Computed values

Re3B [#63], r2SCAN structure, axes a < c < b
functional: r2SCAN + spin-orbit coupling
average Fermi velocity: 4.69 ×10⁵ m/s

Li4La3Ge4 [#71], r2SCAN structure, axes a < b < c
functional: r2SCAN + spin-orbit coupling
average Fermi velocity: 4.30 ×10⁵ m/s

LuZnSn2 [#129], r2SCAN structure
functional: LAK
average Fermi velocity: 8.99 ×10⁵ m/s

Sr3Al2Ge2 [#71], r2SCAN structure, axes a < b < c
functional: PBEsol
average Fermi velocity: 4.65 ×10⁵ m/s